{"compound": "Hf2 N1 Si1", "space_group": "Immm, #71", "method": "HSE", "cell volume per atom [A^3/atom]": 15}
{"compound": "ordered SnS₁.₅Te₀.₅", "space_group": "P3m1, #156", "method": "r2SCAN+rVV10", "cell volume per atom [A^3/atom]": 25}
{"compound": "Au2 P2 Zr1", "space_group": "P-3m1, #164", "method": "WC", "cell volume per atom [A^3/atom]": 18}
{"compound": "Mo1 V6", "space_group": "R-3, #148", "system": "ε_biax = -1.5% in the (0001) plane", "method": "r2SCAN+rVV10", "cell volume per atom [A^3/atom]": 13}
{"compound": "As1 Li3 S1 Se3", "space_group": "Cm, #8", "method": "HSE", "cell volume per atom [A^3/atom]": 23}
{"compound": "S5 V2", "space_group": "P2₁/m, #11", "system": "ε_biax = -0.5% in the (001) plane", "method": "rVV10", "cell volume per atom [A^3/atom]": 21}
{"compound": "Nb3Pd2", "space_group": "I4/mmm", "method": "r2SCAN-L", "cell volume per atom [A^3/atom]": 17}
{"compound": "Ga1 O4 V1", "space_group": "I4₁/amd, #141", "system": "pressurized to 6 GPa", "method": "rev-vdW-DF2", "cell volume per atom [A^3/atom]": 11}